DFT results

We ran PBE+U on TlCrF5 (Pmn21) and found that its largest spin moment on one atom is 2.930 μB.

We ran DFT (PBEsol) on Cd2 Mg1 N2 (I4/mmm) and found that its volume is 15 Å³/atom.

We ran r2SCAN meta-GGA on Hf2 S6 Zr1 (Immm) (remark: doubtful: it includes the strain energy of another functional's geometry) and found that its energy of formation is -1.5 eV/atom.

When Hf2 O8 Ti1 Zr1 (R3m) is calculated with PET-OMat-S (machine-learned potential), the volume is 11 Å³/atom.